DFT results

When the reaction [C5HF6O2]* + Ru(EtCp)2 → EtCp* + [C5HF6O2]Ru(EtCp)* (Ru(EtCp)2 = bis(ethylcyclopentadienyl)ruthenium) at a full inhibitor layer of hexafluoroacetylacetone (enol) (bound by Hhfac → C5HO2F6* + ½ H2; 2.5 per nm²) on bare Ru(0001) surface (1.57 nm² cell) is calculated with rev-vdW-DF2//r²SCAN+rVV10 (remark: not checked against measurements; from a constrained structure, not a true saddle; its electronic state is in doubt), the transition-state energy (relative to the separated reactants) is 5.89 eV and the activation barrier (from the adsorbed state) is 6.50 eV. When the reaction HfCl4 → HfCl3* + Cl* at a full inhibitor layer of bis(dimethylamino)dimethylsilane (bound by SiMe2(NMe2)2 + H* → SiC4H12N* + C2H7N; 1.7 per nm²), less one molecule per cell, on amorphous HfO2 with 6.7 OH per nm² (1.19 nm² cell) is calculated with HSE06-D3(BJ)//r²SCAN+rVV10 (remark: not checked against measurements; one patch of a glass that a learned potential made), the transition-state energy (relative to the separated reactants) is -2.14 eV, the activation barrier (from the adsorbed state) is 0.32 eV, the shift of the transition-state energy by the inhibitor (inhibited less uninhibited surface, each at its best site) is 0.23 eV and the reaction energy (from the separated reactants to the adsorbed products) is -2.49 eV.